First-principles data

formula, case, functional, remark, result
C diffusion along the coherent interface of Cu(111) with two sheets of h-BN, "matched at 1:1 surface cells, rotated by 0°, BN strained by 0.7% and 0.7%", r²SCAN+rVV10, the same calculation in r2SCAN missed its lab check; an idealized interface, migration barrier of the interstitial C (along [-101]) 0.31 eV; migration barrier of the interstitial C (along [1-21]) 0.31 eV
C diffusion along the Σ19 (331)[1-10] symmetric tilt grain boundary in fcc Cu, -, RPBE, the same calculation in r2SCAN missed its lab check, migration barrier of the interstitial C (along [1-10]) 0.32 eV; migration barrier of the interstitial C (along [11-6]) 1.29 eV
C diffusion in the Ru bulk, -, DFT (PBEsol), the same calculation in r2SCAN missed its lab check, migration barrier of the interstitial C 1.58 eV